Calculated properties

r2SCAN predicts that rhombohedral Al1 B1 (0001) (R-3m) has an electron work function of 4.3 eV.

r2SCAN predicts that the (110) surface of W4Mo5 (I4/mmm) has an electron work function of 4.7 eV.

PBEsol gives tetragonal Ca1 Ge2 Ni2 (103) (I4/mmm) (nonmagnetic calculation) an electron work function of 4.0 eV.

r2SCAN gives the (211) surface of Sr2CuN2 (I4/mmm) an electron work function of 2.4 eV.

r2SCAN predicts that rhombohedral Mo6 Nb1 (10-17) (R-3m) has an electron work function of 4.5 eV.

r2SCAN predicts that the (001) surface of Fe4Ni5 (I4/mmm) has an electron work function of 4.4 eV.

r2SCAN predicts that CrSi2-type HfSn2 (11-20) has an electron work function of 4.1 eV.

r2SCAN predicts that the (101) surface of TiHg (P4/mmm) has an electron work function of 4.4 eV.

r2SCAN+rVV10 gives rhombohedral Ge7 Ho1 Rh3 (11-26) (R-3c) an electron work function of 4.6 eV.

r2SCAN predicts that orthorhombic Nb1 Si1 (112) (Cmcm) has an electron work function of 4.1 eV.

r2SCAN predicts that alpha-Nb2C (211) (Pnma) has an electron work function of 4.3 eV.

r2SCAN gives hexagonal Nb1 Si3 Th1 (11-20) (P63/mmc) an electron work function of 4.3 eV.